Simulation summary

rev-vdW-DF2 predicts that the band of the antisymmetric B-Cl stretch of Cl bonded to B (mixed with the skeletal bend at B bonded to two Cl and O; one mode per cell) at the reacting site after the step O-SiMe3* + BCl3 → O-BCl2* + SiMe3Cl (earlier: SiMe3(NMe2) binds at O-H and loses NMe2 as HNMe2) on (101)-oriented alpha-cristobalite SiO2 with 4.9 Q3 Si-OH surface sites per nm² (cell covering 1.6 square nanometres) (remark: the product may have lower forms) has a mean length of the stretching bonds of 1.764 Å.